{"formula": "cubic LuAg2In", "sg": "Fm-3m", "xc": "PET-OMAD-S (machine-learned potential)", "energy of formation [eV/atom]": -0.32}